DFT results

compound  space group  system  theory  remark  result
Zn0.743Pb0.257Se  F-43m  random alloy  DFT-r2SCAN  The cell didn't keep the structure that is given, since its atoms moved up to 1.6 Å from their sites and it was strained by 9%, so its values are those of a distorted form  mean lengths of the given structures bonds (Zn–Se) 2.51 Å; mean lengths of the given structures bonds (Pb–Se) 2.98 Å
Cd0.875Pd0.125Se  P63mc  random alloy  r2SCAN+rVV10  The cell didn't keep the structure that is given, since its atoms moved up to 1.1 Å from their sites and it was strained by 9%, so its values are those of a distorted form  mean lengths of the given structures bonds (Cd–Se) 2.65 Å; mean lengths of the given structures bonds (Pd–Se) 2.52 Å